Calculations on 12.3 C atoms per nm² between two hcp Ru(0001) crystals (stacking from bottom to top, close-packed rows parallel) with DFT-r2SCAN (remark: an idealized interface) yield a mean Bader partial charge of C in the interlayer of -0.77 e and a closest C-Ru approach of 2.06 Å.